Simulation summary

| Compound | Space group | Functional | Result |
|---|---|---|---|
| trigonal Zn4SeTe3 | P3m1, trigonal | GGA-PBE | minimum optical phonon frequency ω_min at the Γ point (imaginary modes negative) 37.84 cm^-1 |
| rhombohedral Pb2Ru3Se2 | R-3m, rhombohedral | GGA-PBEsol | magnetic moment per atom 0.16 μB/atom |